{"formula": "PH3 adsorbed on hydroxylated α-Al2O3(0001), with 5.1 terminal OH and 5.1 bridging OH per nm²", "case": "coverage 0.73 per nm², intact", "xc": "r²SCAN+rVV10", "shortest nonbonded distance from adsorbate P to surface H [Å]": 2.24, "largest change in P-H bond length on adsorption [Å]": -0.007}